| formula | symmetry | experiment | method | remark | result |
|---|---|---|---|---|---|
| GaP | P63/mmc | GaP (cubic, F-43m): formation enthalpy -102 kJ/mol | DFT (r2SCAN) | doubtful: it includes the strain energy of another functional's geometry | ΔE$_{f}$ 0.01 eV per atom |
| tetragonal Fe$_{3}$CoPdNi | P4mm | - | DFT-PBE | - | electronic density of states near the Fermi level (within about 0.2 eV) 0.973 states/eV per atom; spin polarisation in the vicinity of the Fermi level -67.05 %; largest local magnetic moment (spin contribution) 2.811 μ_B |